Calculated properties

1. amorphous 3:2:1 indium-gallium-zinc oxide, O atom (of a hydroxyl; neighbours Ga at 1.85 Å (which has 4 O), Zn at 2.18 Å (5 O); H at 0.972 Å; 0.97 Å from the defect) at interstitial H (charge +1; as a hydroxyl; nearest metals Ga at 2.4 Å, Zn at 2.5 Å, Ga at 3.1 Å, In at 3.2 Å and Zn at 3.7 Å): HSE06 ΔSCF on r2SCAN geometries (remark: a learned potential made the glass; without the cell's charged background, about 0.2 eV higher per unit of positive charge) O 1s core-level binding energy shift relative to the O average in the defect-free film 1.98 eV
2. amorphous Al$_{2}$O$_{3}$ on cubic bixbyite In$_{2}$O$_{3}$(001), O atom (bonded to 4 In at 2.13 to 2.24 Å; 7.5 Å into the bixbyite In2O3 from the interface) in a stack: PBEsol ΔSCF on HSE06 geometries (remark: atoms' shifts narrowly missed their lab check; one small model of the interface) core-level O 1s binding-energy shift (relative to the mean line inside the bixbyite In2O3) -0.06 eV, initial-state part of the O 1s shift (relative to the mean line inside the bixbyite In2O3) -0.06 eV, final-state (screening) part of the O 1s shift (relative to the mean line inside the bixbyite In2O3) 0.00 eV